compound  space group  case  functional  remark  result
cubic GaAs  -  interstitial Mo (Mo_i) diffusion, path: the lowest for long-range travel, charge 0  r2SCAN  a change of spin could lower the barrier; this method missed its lab check  Em(ΔV/V0 = -1.5%, hydrostatic strain) 1.371 eV; Em(ΔV/V0 = +1.5%, hydrostatic strain) 1.116 eV; migration energy at -2% biaxial strain in the (001) plane for the most favorable orientation 1.349 eV; migration energy at +2% biaxial strain in the (001) plane for the most favorable orientation 0.992 eV; Em under [110] uniaxial stress at -1% strain (most favourable orientation) 1.247 eV; Em under [110] uniaxial stress at +1% strain (most favourable orientation) 1.168 eV
rutile SnO2  P42/mnm  V migration by the interstitial mechanism, path: the lowest for long-range travel along one line, charge +4  r2SCAN  the supercell may bias an open shell's anisotropy; not checked against measurements  Em(ΔV/V0 = -1.5%, hydrostatic strain) 0.649 eV; Em(ΔV/V0 = +1.5%, hydrostatic strain) 0.526 eV; migration energy at -2% biaxial strain in the (001) plane 0.708 eV; migration energy at +2% biaxial strain in the (001) plane 0.455 eV; Em under [100] uniaxial stress at -1% strain (most favourable orientation) 0.676 eV; Em under [100] uniaxial stress at +1% strain (most favourable orientation) 0.650 eV
hexagonal La2O3  No. 164  interstitial Br (Br_i) diffusion, path: the lowest for long-range travel within one plane, charge +1  r2SCAN  not checked against measurements  Em(ΔV/V0 = -1.5%, hydrostatic strain) 2.398 eV; Em(ΔV/V0 = +1.5%, hydrostatic strain) 2.515 eV; migration energy at -2% biaxial strain in the (001) plane 2.304 eV; migration energy at +2% biaxial strain in the (001) plane 2.528 eV; Em under [100] uniaxial stress at -1% strain (most favourable orientation) 2.377 eV; Em under [100] uniaxial stress at +1% strain (most favourable orientation) 2.411 eV
α-quartz GeO2  P3121  K migration by the interstitial mechanism, path: the lowest for long-range travel along one line, charge +1  r2SCAN  not checked against measurements  Em(ΔV/V0 = -1.5%, hydrostatic strain) 0.175 eV; Em(ΔV/V0 = +1.5%, hydrostatic strain) 0.157 eV; migration energy at -2% biaxial strain in the (001) plane 0.195 eV; migration energy at +2% biaxial strain in the (001) plane 0.133 eV; Em under [100] uniaxial stress at -1% strain (most favourable orientation) 0.217 eV; Em under [100] uniaxial stress at +1% strain (most favourable orientation) 0.128 eV